* bare Nb(100), recoil ejection of Nb from the surface, kick along the outward normal to the Nb atom, which has 9 Nb-Nb bonds to the surface and is outermost, 0.87 nm² cell at 0 K: r2SCAN molecular dynamics (remark: not checked against measurements) estimated outward translational energy of the desorbed Nb atom after a recoil of 7.7 eV 0.36 eV, estimated outward translational energy of the desorbed Nb atom after a recoil of 10.01 eV 2.72 eV